Crystal & Case & Functional & Remark & log10 of the ratio of the uptake rate on Mo(110) to that on La$_2$O$_3$ at 250 °C & log10 of the ratio of the uptake rate on Mo(110) to that on La$_2$O$_3$ at 400 °C & log10 of the ratio of the uptake rate on Mo(110) to that on La$_2$O$_3$ at 550 °C \\
\hline
bare Mo(110) versus hydroxylated hexagonal La2O3(0001), with 10.0 OH per nm² & initial uptake of MoO2Cl2 with no inhibitor, precursor gas at 10 Pa & transition-state theory on r2SCAN+rVV10 (no better than guessing on published processes) & this method missed its lab check on sticking probabilities; first steps on ideal surfaces, not a film's selectivity; the slab has a lower form; this approach missed its lab check on selectivity; uptake on La2O3 may be too high; uptake on Mo(110) may be too high & 0.0 & 0.0 & 0.5 \\